First-principles data

HSE06 run on Au2GaSb (space group R-3m, No. 166) finished: electronic DOS in a window of about ±0.2 eV centered on the Fermi energy = 0.365 states/eV per atom, average electron speed at the Fermi level = 12.69 10⁵ m/s
LDA run on Si7C (space group Pm) finished: mean atomic volume = 16.8 Å^3/atom